compound & symmetry & theory & remark & energy of mixing from As3Se2 and As3S2 in the R-3m structure [meV/atom] \\
\hline
As9Se2S4 & P-1 & vdW-DF-C09 & doubtful: it includes the strain energy of another functional's geometry & 5.321 \\